First-principles data

formula  symmetry  theory  G_VRH [GPa]  Hill Young's modulus E_H [GPa]  highest phonon frequency at q = 0 for the cell used in the calculation [1/cm]  ΔH_mix relative to Cd6S5Se (R3m) and Hg6S5Se (R3m) [meV/atom]  polycrystalline Poisson's ratio ν (Hill average)  longitudinal wave velocity of the polycrystalline aggregate [km/s]
Hg7Cd5S10Se2  No. 6  PET-OMAD-S (machine-learned potential)  14.83  40.99  286.1  2.303  0.382  3.423